formula, system, method, remark, result
"Al2O3-covered, arsenic-terminated In0.5Ga0.5As(001)", "As atom (bonded to 1 Al at 2.43 Å, 1 Ga at 2.44 Å and 1 In at 2.61 Å; 4.5 Å from the defect's centre; 1.0 Å into the In0.5Ga0.5As from the interface) at an As dangling bond (backed by one Al, one Ga and one In) (charge -1; 0.8 Å into the In0.5Ga0.5As from the interface) in a stack", HSE06 ΔSCF, atoms' shifts narrowly missed their lab check; one small model of the interface; the alloy is an ordered stand-in, As 3d chemical shift relative to the same atom in the absence of the defect -0.22 eV
cubic gallium(III) arsenide, "N–vacancy complex (NAs–VAs), charge +1, atom: As with 4 Ga at 2.45 to 2.51 Å, 3.9 Å from the defect", r2SCAN ΔSCF, such values missed their lab check; one k-point can split like atoms by about 0.3 eV, "As 3d core-level shift (CLS) referenced to the ideal bulk crystal 0.40 eV; As 3d BE shift due to initial-state effects, relative to the perfect lattice 0.43 eV; core-hole screening component of the arsenic 3d XPS chemical shift vs. the defect-free crystal -0.03 eV"